Simulation summary

With DFT-PBEsol, we obtain for BaMg2SeS2 [Immm] (-1.5% uniaxial strain along [001]) a static relative permittivity of 15.1.
Calculations on RbICl₂ [P6₃/mmc] with DFT-r2SCAN yield a static relative permittivity of 5.2.